Computed values

Task: estimate the TASK result for N-on-O substitution near the SiO2/polar GaN interfaces (6.0 Å into the amorphous SiO2 from interface 2, the N face, (000-1), of GaN against SiO2, at a site bonded to 2 Si) (remark: one site in one model; the same calculation in HSE06 missed its lab check).
Answer: 0/-1 CTL relative to the GaN VBM 2.39 eV

Task: estimate the TASK result for an N dangling bond (two Si back-bonds) carrying added F in the interface region of Si3N4 on polar GaN (1.8 Å into the amorphous Si3N4 from interface 2, the N face, (000-1), of GaN against Si3N4) (remark: one site in one model; a metastable level in HSE06; the glass itself may hold the carrier; a lower structure may be missing; a nearby site is lower; a lower state of another sort isn't counted; the carrier is trapped on other atoms nearby; the same calculation in HSE06 missed its lab check).
Answer: +1/0 CTL relative to the GaN VBM 0.57 eV

Task: estimate the r2SCAN result for near-interface N vacancy in Al2O3/GaN(0001) (0.9 Å into the GaN from interface 2, the N face, (000-1), of GaN against Al2O3) (remark: one site in one model; a lower state of another sort isn't counted; the same calculation in HSE06 missed its lab check).
Answer: +3/+1 CTL relative to the GaN VBM 0.21 eV

Q: What does TASK give for an interfacial N dangling bond backed by three Ga, with F added, in Al2SiO5/GaN(0001) (1.2 Å into the GaN from interface 2, the N face, (000-1), of GaN against Al2SiO5) (remark: one site in one model; one charge is only metastable; a lower structure may be missing; the passivant doesn't stay bonded at the defect; the defect moves or rebonds away from this site; the carrier is trapped on other atoms nearby; its depth differs with its charge; the same calculation in HSE06 missed its lab check)?
A: The +1/-1 CTL relative to the GaN VBM is -0.10 eV.

Task: estimate the HISS result for a vacancy on the Ga site near the interface of HfO2 and GaN (0001) (3.5 Å into the GaN from interface 1, the Ga face, (0001), of GaN against HfO2, at a site bonded to 4 N) (remark: one site in one model; the defect moves or rebonds away from this site; includes a wider rearrangement of the stack; not converged with the cell's size; an unsure charge correction; the same calculation in HSE06 missed its lab check).
Answer: +4/+3 CTL relative to the GaN VBM 0.60 eV